Computed values

an adlayer of CH3C on Ir(211), 1.09 nm² cell / optB88-vdW//rev-vdW-DF2 / mean formation energy per adsorbate (8.2 per nm², against CH4(g) and H2(g)) 1.08 eV / mean formation energy per adsorbate (9.1 per nm², against CH4(g) and H2(g)) 1.23 eV / mean formation energy per adsorbate (11.0 per nm², against CH4(g) and H2(g)) 1.55 eV
surface step AlH(CH3)2Cl* + Ir(CO)3* → Ir(CH3)(CO)3* + AlH(CH3)Cl* on the Al/Ir-terminated (110) face of IrAl / optB88-vdW//rev-vdW-DF2 (remark: the same calculation in rev-vdW-DF2 missed its lab check; a bond is so stretched that an adsorbate may be little more than its pieces) / activation barrier from the separately adsorbed reactants 1.48 eV
a-SiO2 with a surface OH coverage of 4.1 per nm², reaction O-H* + RuO4 → O-RuO3(OH)* at a full inhibitor layer of 1,2,4-triazole (bound by triazole + OH* → C2H2N3* + H2O; 3.4 per nm²), 1.45 nm² cell / r2SCAN+rVV10 (remark: not checked against measurements; an unconfirmed saddle; one patch of a glass that a learned potential made; the slab has a lower form) / transition-state energy (relative to the separated reactants) 1.20 eV / activation barrier (from the adsorbed state) 1.74 eV / shift of the transition-state energy by the inhibitor (inhibited less uninhibited surface, each at its best site) 0.56 eV
CdHg2 (I4/mmm), r2SCAN structure / LAK + Boltzmann transport with a constant mean free path (remark: not checked against measurements; the lattice has imaginary phonons at 295 K in one or more functionals) / transverse orbital magnetoresistance Δρ/ρ (averaged over three axes, with field times mean free path at 100 T nm) 1.9 % / transverse orbital magnetoresistance Δρ/ρ (averaged over three axes, with field times mean free path at 1000 T nm) 41 % / longitudinal orbital magnetoresistance Δρ/ρ (averaged over three axes, with field times mean free path at 100 T nm) 1.4 % / longitudinal orbital magnetoresistance Δρ/ρ (averaged over three axes, with field times mean free path at 1000 T nm) 24 %